Simulation summary

We ran a fit to the RPA's screening (on r²SCAN's bands) on orthorhombic SrSbF₅ (Pbcm, no. 57) and found that its screening wave vector is 1.39 Å⁻¹.
When alpha-MgCl₂ is calculated with a fit to the RPA's screening (on r²SCAN's bands), the screening wave vector is 1.31 Å⁻¹.
We ran a fit to the RPA's screening (on r²SCAN's bands) on γ-CuI and found that its screening wave vector is 1.23 Å⁻¹.
We ran a fit to the RPA's screening (on r²SCAN's bands) on rock salt LiCl and found that its screening wave vector is 1.30 Å⁻¹.
We ran a fit to the RPA's screening (on r²SCAN's bands) on trigonal HfBrCl (P3̄m1, no. 164) and found that its screening wave vector is 1.32 Å⁻¹.
We ran a fit to the RPA's screening (on r²SCAN's bands) on orthorhombic InAlSiSe₄ (I222, no. 23) and found that its screening wave vector is 1.13 Å⁻¹.
We ran a fit to the RPA's screening (on r²SCAN's bands) on Bi2InS4Cl (C2/m) and found that its screening wave vector is 1.26 Å⁻¹.
We ran a fit to the RPA's screening (on r²SCAN's bands) on Tl2SiSe3 (P-1) and found that its screening wave vector is 1.17 Å⁻¹.